Calculated properties

compound  case  method  remark  reaction energy per added molecule (on going from 2.80 to 3.74 per nm², negative if favourable) [eV]
bare rutile GeO2(110)  ordered monolayer of the thiol C8H18S (R-SH → RS* + H*, R = octyl, H* on a surface anion)  optB88-vdW on rev-vdW-DF2 geometries  not checked against measurements; sensitive to the slab's thickness; a small difference, which magnifies errors  -1.4